Computed values

At the r2SCAN meta-GGA level, Mn3Ni24Ge5 in P4/mmm shows a formation enthalpy of -0.22 eV/atom.